DFT results

Ta2Pt2S6TeSe (Cm) by PBEsol -> mean distance d$_{avg}$ of the 5 nearest atoms from the Ta site 2.482 Å